Simulation summary

Formula & Symmetry & Functional & Result \\
\hline
Rh₄Sn₃Sb & Pm & DFT-r2SCAN & nearest neighbours (Rh–Sb) 2.61 Å; nearest neighbours (Rh–Sn) 2.64 Å \\
Y2NiB4O10 & P21/c & r2SCAN+U & nearest neighbours (B–O) 1.41 Å; nearest neighbours (Ni–O) 2.00 Å; nearest neighbours (Y–O) 2.22 Å \\
BaPtGe & P2₁3 & DFT-r2SCAN & nearest neighbours (Pt–Ge) 2.44 Å; nearest neighbours (Ba–Pt) 3.19 Å \\
Cs₂NiMnS₄ & Fddd & r2SCAN+rVV10 & nearest neighbours (Mn–S) 2.19 Å; nearest neighbours (Ni–S) 2.20 Å; nearest neighbours (Cs–S) 3.54 Å \\
Ti4NbPd3 & P4/mmm & DFT-r2SCAN & nearest neighbours (Ti–Pd) 2.72 Å; nearest neighbours (Ti–Nb) 2.79 Å \\
La2Co2GaC & Immm & DFT-r2SCAN & nearest neighbours (Co–C) 1.77 Å; nearest neighbours (Co–Ga) 2.44 Å; nearest neighbours (La–C) 2.71 Å \\
Pt2Cu5Ge & Pbam & DFT-r2SCAN & nearest neighbours (Pt–Ge) 2.54 Å; nearest neighbours (Cu–Cu) 2.58 Å \\
La6Ru3Bi & P21/m & DFT-r2SCAN & nearest neighbours (La–Ru) 2.58 Å; nearest neighbours (La–Bi) 3.35 Å \\
PdTe₂ & Cmce & r2SCAN+rVV10 & nearest neighbours (Pd–Te) 2.67 Å \\
Rb₃GeS₃ & C2/m & r2SCAN+rVV10 & nearest neighbours (Ge–S) 2.23 Å; nearest neighbours (Rb–S) 3.26 Å \\
Bi2Se3 & C2/m & r2SCAN+rVV10 & nearest neighbours (Bi–Se) 2.73 Å \\
CsRb₂NpF₆ & C2/m & DFT-r2SCAN & nearest neighbours (Np–F) 2.31 Å; nearest neighbours (Rb–F) 2.78 Å; nearest neighbours (Cs–F) 2.90 Å \\
NbPd₃Se₄ & P4̄3m & r2SCAN+rVV10 & nearest neighbours (Nb–Se) 2.49 Å; nearest neighbours (Pd–Se) 2.50 Å \\
NiIr₃ & P4/mmm & DFT-r2SCAN & nearest neighbours (Ni–Ir) 2.58 Å; nearest neighbours (Ir–Ir) 2.70 Å \\
CsRbCdI4 & P21/m & r2SCAN+rVV10 & nearest neighbours (Cd–I) 2.77 Å; nearest neighbours (Rb–I) 3.69 Å; nearest neighbours (Cs–I) 3.79 Å \\
MnCo₃Ge₂ & P3̄m1 & DFT-r2SCAN & nearest neighbours (Co–Ge) 2.40 Å; nearest neighbours (Mn–Co) 2.47 Å \\
C₁₈H₁₅N₅O & P1̄ & r2SCAN+rVV10 & nearest neighbours (H–O) 0.99 Å; nearest neighbours (H–N) 1.05 Å; nearest neighbours (C–H) 1.08 Å; nearest neighbours (C–N) 1.33 Å; nearest neighbours (C–C) 1.38 Å \\
Nb₄WIr₅ & P4/mmm & DFT-r2SCAN & nearest neighbours (W–Ir) 2.74 Å; nearest neighbours (Nb–Ir) 2.79 Å \\
YPt₂Ge & Pnma & DFT-r2SCAN & nearest neighbours (Pt–Ge) 2.51 Å; nearest neighbours (Y–Ge) 2.99 Å \\
NiIrTe₄ & P2/m & r2SCAN+rVV10 & nearest neighbours (Ni–Te) 2.56 Å; nearest neighbours (Ir–Te) 2.63 Å \\
CaP₂O₆ & C2/c & DFT-r2SCAN & nearest neighbours (P–O) 1.48 Å; nearest neighbours (Ca–O) 2.24 Å \\
TiAu₆In & C2/m & DFT-r2SCAN & nearest neighbours (Au–Au) 2.84 Å; nearest neighbours (Ti–Au) 2.86 Å; nearest neighbours (Au–In) 2.91 Å \\
C4H6N4O & P21/c & r2SCAN+rVV10 & nearest neighbours (H–N) 1.01 Å; nearest neighbours (C–N) 1.16 Å; nearest neighbours (C–O) 1.27 Å; nearest neighbours (C–C) 1.39 Å \\
CuFe₂I₆Br₂ & P1̄ & r2SCAN+U+rVV10 & nearest neighbours (Fe–Br) 2.29 Å; nearest neighbours (Fe–I) 2.53 Å; nearest neighbours (Cu–I) 2.66 Å \\